First-principles data

RPBE predicts that O₂ adsorption on the pristine WC(0001) slab with W termination (undissociated, 1.14 molecules/nm²) (remark: at best metastable, as a reacted form is lower in r2SCAN+rVV10) has a length of the shortest adsorbate-to-surface O-W bond of 1.89 Å.